First-principles data

Task: estimate the r2SCAN on HSE06 geometries result for Si on Zr's site next to interstitial H in monoclinic ZrO2 (P21/c) (charge 0, spin 1/2, about C1 symmetry) (remark: this charge is never the stable one).
Answer: sum of H atomic spin populations 0.22 electrons, sum of O atomic spin populations 0.35 electrons, sum of Si atomic spin populations 0.39 electrons and sum of Zr atomic spin populations 0.04 electrons